Computed values

the (2 1 -1) GdY15O24 surface (C2, no. 5) (3 O termination above 3 O, 3 O, 3 O and 6 Y, from the bulk band edges) was studied in HSE06, where its electron affinity equals 1.23 eV.